Computed values

ωB97M(2) with measured sublimation enthalpies gives the reaction Mo((CH3)3CN)2Cl2(g) + 2 Zn(C2H5)2(g) → Mo(s) + 2 Zn(C2H5)Cl(g) + 2 CH3C(CH2)CH3(g) + 2 C2H4(g) + 2 H2(g) + N2(g) (remark: the same calculation in ωB97M-V missed its lab check) an enthalpy of reaction at 298 K of 1.33 eV.

ωB97M-V with measured sublimation enthalpies and rev-vdW-DF2's formation energy of the solid predicts that the reaction Co(Me-amd)2(g) + Si2H6(g) → CoSi2(s) + HMe-amd(g) + CH3NCNCH3(g) + 1/2 C2H4(g) + 3 H2(g) (HMe-amd: N,N'-dimethylacetamidine, Me-amd: N,N'-dimethylacetamidinate) (remark: this method missed its lab check) has an enthalpy of reaction at 298 K of -1.40 eV.